{"compound": "α-Bi", "system": "(11-20) facet, thickness t = 4.5 Å", "method": "PBEsol", "E_vac − E_F [eV]": 4.06, "expt.": "Bi (R-3m): work function 4.22 eV (relatively uncertain value, photoemission)"}